Simulation summary

PET-OMat-S (machine-learned potential) gives the (001) surface of CoNi4 (I4/m) (5.2 Å film) a specific surface energy of 2.5 J m⁻².
r²SCAN gives Mn3Sn (P63/mmc) (remark: doubtful) a volume per atom of 17 Å³ per atom.
r²SCAN gives neutral V_O (site 2 of 3) in CdZn2O3 (Cc, monoclinic) (36-atom supercell, elemental reference states) a ΔE_f of 3.6 eV.
PBEsol predicts that neutral Ir_Ge in CuIrGeS4 (Imma, orthorhombic) (simulation box of 28 atoms) (remark: doubtful) has a total spin moment per cell of 0.101 μ_B and a largest local spin magnetic moment μ_spin of 0.009 μ_B.
PET-OMAD-S (machine-learned potential) predicts that Pt2Zn4AlSi (P-6m2) has a C44 of 30.38 GPa, a Poisson's ratio from the Hill-averaged bulk and shear moduli of 0.343, an isotropic aggregate V_P of 4.474 km s⁻¹, a transverse sound velocity v_t of the polycrystalline aggregate of 2.187 km s⁻¹ and a Θ_D (elastic) of 296.0 K.
r²SCAN gives a RhAu8(110) slab (I4/mmm, tetragonal) (film thickness 12.1 Å) a mean nearest-neighbour (NN) spacing of 2.826 Å, a slab thickness between the outermost nuclei of 10.11 Å and a minimum interatomic distance of 2.800 Å.
r²SCAN gives Au3Sb2 (Pbam, orthorhombic) a volume per atom of 25 Å³ per atom.
SevenNet-0 (machine-learned potential) predicts that P_B in Ba2Pd6BAs (R-3m, rhombohedral) (1 out of 4) has a substitution energy E_sub of -1.4 eV.
HSE06 predicts that neutral Li_i in ordered ScAs0.5Sb0.5 (P6_3/mmc, hexagonal) (32-atom supercell, elemental reference states) (remark: doubtful: it includes the strain energy of another functional's geometry) has a ΔE_f of -0.2 eV.
r²SCAN gives Ta5VSi2 (P-4m2, tetragonal) a bulk modulus of 205 GPa.
LDA predicts that the (010) surface of InAlSe2 (P-1) (20.2 Å film) has a conduction band minimum below the vacuum level of 4.4 eV.
BEEF-vdW gives ordered CdSnS1.5Te0.5 (P4mm, tetragonal) a DOS within ~0.4 eV of E_F of 0.153 states/eV per atom.
PBEsol predicts that Cu_Al in Ni5Al2Ge (C2/m, monoclinic) (1 out of 8) has a substitution energy E_sub of 0.7 eV.
HSE06 predicts that a V5GaGe2(101) slab (I4/mcm, tetragonal) (film thickness 4.3 Å) has a computed bandgap energy of 0.0 eV.
r²SCAN predicts that a V4NiGa(010) slab (Cmmm, orthorhombic) (film thickness 12.4 Å) has a DOS within ~0.2 eV of E_F of 1.057 states/eV per atom.
vdW-DF3-opt2 predicts that Cd_In (site 2 of 4) in In4NAs3 (P2_1, monoclinic) (1 out of 16) has a computed E_LUMO − E_HOMO of 0.000 eV.